Crystal	Space group	Functional	Theoretical energy gap [eV]
ordered IrAs0.5P1.5	P21	r²SCAN+rVV10	0.85
copper dichloride (CuCl2)	I41/a	r²SCAN+U	1.21
MgTa2N4	Cmcm	DFT (r2SCAN)	0.78
InZr3N5	Cm	DFT (r2SCAN)	1.40